Calculated properties

## wurtzite AlN [P63mc], Be on Al's site next to Mg on Al's site, charge 0, spin 1, about C1 symmetry, nucleus: N with 1 Be at 1.70 Å, 2 Al at 1.92 to 1.95 Å and 1 Mg at 2.21 Å, 3.22 Å from the atom with the most spin
r²SCAN on HSE06 geometries results
¹⁴N nuclear quadrupole coupling constant: 4.94 MHz
N↑ − N↓ in the atom's Voronoi cell: 0.682 electrons

## wurtzite gallium nitride [#186], complex formed by Ga-site Li and Ga-site Mn, charge +1, spin 1/2, about Cs symmetry, nucleus: N with 3 Ga at 1.94 Å, 5.13 Å from the atom with the most spin
r²SCAN on HSE06 geometries results
remark: the ground state is unsure; may not be the lowest state of this charge; may be spin-contaminated
¹⁴N nuclear quadrupole coupling constant: 3.77 MHz
N↑ − N↓ in the atom's Voronoi cell: -0.715 electrons

## cubic boron nitride, B-site Mn, charge 0, spin 2, about D2d symmetry, nucleus: N with 4 B at 1.54 to 1.57 Å, 3.99 Å from the atom with the most spin, mean of 4 alike
r²SCAN on HSE06 geometries results
remark: the ground state is unsure
¹⁴N nuclear quadrupole coupling constant: -0.46 MHz
N↑ − N↓ in the atom's Voronoi cell: 0.010 electrons

## β-silicon nitride, complex formed by Si-site Hf and Si-site P, charge 0, spin 1/2, about C1 symmetry, nucleus: N with 1 P at 1.57 Å, 1 Si at 1.72 Å and 1 Hf at 2.04 Å, 2.04 Å from the atom with the most spin
r²SCAN on HSE06 geometries results
remark: this charge is never the stable one
¹⁴N nuclear quadrupole coupling constant: 2.48 MHz
N↑ − N↓ in the atom's Voronoi cell: 0.054 electrons